First-principles data

diamond-cubic germanium (111) surface, 13.1-Å-thick slab passivated with hydrogen | PET-OMat-S (machine-learned potential) | surface formation energy with respect to the bulk and H$_2$ molecules 0.219 J m-2
3C-SiC [F-43m], (110) surface, 9.3 Å film, hydrogen-capped | PBEsol+D3 (remark: doubtful: it includes the strain energy of another functional's geometry) | surface formation energy with respect to the bulk and H$_2$ molecules 0.033 J m-2
SiSn (0001) surface [P$\bar{6}$m2], 7.0-Å-thick slab passivated with hydrogen | PBE | surface formation energy with respect to the bulk and H$_2$ molecules 0.408 J m-2
SnGeSi (100) surface [C2/m], 18.7-Å-thick slab passivated with hydrogen | PBE (remark: doubtful: it includes the strain energy of another functional's geometry) | surface formation energy with respect to the bulk and H$_2$ molecules 0.318 J m-2
Ge3Si [P3m1], (11-20) surface, 9.9 Å film, hydrogen-capped | PBE (remark: doubtful: it includes the strain energy of another functional's geometry) | surface formation energy with respect to the bulk and H$_2$ molecules 0.299 J m-2
SiGe [P-6m2], (0001) surface, 19.4 Å film, hydrogen-capped | PET-MAD-S 1.6 (machine-learned potential) | surface formation energy with respect to the bulk and H$_2$ molecules 0.345 J m-2
Si3Ge2Sn [P3m1], (11-20) surface, 6.0 Å film, hydrogen-capped | SevenNet-l3i5 (machine-learned potential) | surface formation energy with respect to the bulk and H$_2$ molecules 0.329 J m-2
SnSi$_2$Ge$_3$ (100) surface [I$\bar{4}$m2], 4.0-Å-thick slab passivated with hydrogen | PBEsol | surface formation energy with respect to the bulk and H$_2$ molecules 0.288 J m-2
SnSi$_5$ (010) surface [Imm2], 5.9-Å-thick slab passivated with hydrogen | PW91 (remark: doubtful: it includes the strain energy of another functional's geometry) | surface formation energy with respect to the bulk and H$_2$ molecules 0.120 J m-2
GeSi3 [Pmn21], (100) surface, 11.6 Å film, hydrogen-capped | PET-OMAD-S (machine-learned potential) | surface formation energy with respect to the bulk and H$_2$ molecules 0.180 J m-2
SnSi$_2$ (101) surface [I4$_1$/amd], 8.0-Å-thick slab passivated with hydrogen | PBEsol | surface formation energy with respect to the bulk and H$_2$ molecules 0.216 J m-2
lonsdaleite-type tin (10$\bar{1}$0) surface, 8.0-Å-thick slab passivated with hydrogen | PBE+D3(BJ) (remark: doubtful: it includes the strain energy of another functional's geometry) | surface formation energy with respect to the bulk and H$_2$ molecules 0.512 J m-2
SnSiGe2 [R3m], (11-20) surface, 8.2 Å film, hydrogen-capped | WC | surface formation energy with respect to the bulk and H$_2$ molecules 0.155 J m-2
SnSi3 [R3m], (11-20) surface, 8.1 Å film, hydrogen-capped | PBE | surface formation energy with respect to the bulk and H$_2$ molecules 0.098 J m-2
Ge$_2$Si$_3$ (100) surface [C2/m], 9.8-Å-thick slab passivated with hydrogen | PBE (remark: doubtful: it includes the strain energy of another functional's geometry) | surface formation energy with respect to the bulk and H$_2$ molecules 0.142 J m-2
carbon (C) [R$\bar{3}$], (10$\bar{1}$1) slab, 7.1-Å-thick slab passivated with hydrogen | r²SCAN | surface formation energy with respect to the bulk and H$_2$ molecules -1.678 J m-2
hexagonal diamond silicon (11$\bar{2}$0) surface [P6$_3$/mmc], 3.8-Å-thick slab passivated with hydrogen | MACE-MPA-0 (machine-learned potential) | surface formation energy with respect to the bulk and H$_2$ molecules -0.022 J m-2
Sn2GeSi [R3m], (11-20) surface, 4.3 Å film, hydrogen-capped | PBEsol | surface formation energy with respect to the bulk and H$_2$ molecules 0.354 J m-2